Computed values

Task: estimate the MACE-MPA-0 (machine-learned potential) result for Hg₂Pb₃S₅ in C2/m, No. 12.
Answer: energy of formation -0.3 eV per atom

Task: estimate the PBE+D3 result for HgGaSeTe in P-6m2.
Answer: energy of formation -0.2 eV per atom

Q: What does LDA give for ordered Ta₀.₅Nb₀.₅C in C2/m, No. 12?
A: The energy of formation is -0.7 eV per atom.

Task: estimate the LDA result for rock-salt TiN in Fm3̄m, No. 225.
Answer: energy of formation -2.2 eV per atom
In experiments on it, the formation enthalpy is -338 kJ/mol (rock-salt (B1), 293 K).

Q: What does PET-OMAD-S+D3(BJ) (machine-learned potential) give for In3GaS4 in P3m1?
A: The energy of formation is -0.6 eV per atom.

Q: What does optB88-vdW give for In4AlN5 in R-3m (remark: doubtful: it includes the strain energy of another functional's geometry)?
A: The energy of formation is -0.2 eV per atom.

Task: estimate the LDA result for ZrSeTe in P3m1, No. 156.
Answer: energy of formation -1.2 eV per atom

Task: estimate the vdW-DF-C09 result for Sb₂RuFeO₆ in R3, No. 146 (remark: doubtful: it includes the strain energy of another functional's geometry).
Answer: energy of formation -1.3 eV per atom

Q: What does PBEsol give for VTiGeSi₃ in C2, No. 5 (remark: doubtful: it includes the strain energy of another functional's geometry)?
A: The energy of formation is -0.5 eV per atom.

Q: What does MACE-MPA-0 (machine-learned potential) give for ScY in P-6m2?
A: The energy of formation is 0.0 eV per atom.

Task: estimate the revTPSS result for β-Ge₃N₄ in P6₃/m, No. 176 (P63 starting geometry) (remark: doubtful: it includes the strain energy of another functional's geometry).
Answer: energy of formation 0.0 eV per atom
As measured, Ge3N4 (phase not stated) has a formation enthalpy of -15.1 kcal/mol (298 K).

Q: What does WC give for Na₂F₃ in R3̄c, No. 167 (remark: doubtful: it relaxed to a cell whose proportions differ from the given one's by over 8%)?
A: The energy of formation is -2.2 eV per atom.

Task: estimate the r2SCAN result for TaC in P-62m.
Answer: energy of formation -0.2 eV per atom
When TaC (phase not stated) is measured, the formation enthalpy is -144.1 kJ/mol (single crystal, 298.15 K, extrapolated to x = 1 from TaC_x data, oxygen bomb calorimetry).

Q: What does PBEsol give for SnGeCSe in R3m, No. 160?
A: The energy of formation is 0.7 eV per atom.

Task: estimate the r2SCAN result for PdNiSi2 in Pmn21 (remark: doubtful: it includes the strain energy of another functional's geometry).
Answer: energy of formation -0.4 eV per atom

Task: estimate the LAK result for Zn₅PbS₃Se₃ in Cm, No. 8 (remark: doubtful: it includes the strain energy of another functional's geometry).
Answer: energy of formation -0.9 eV per atom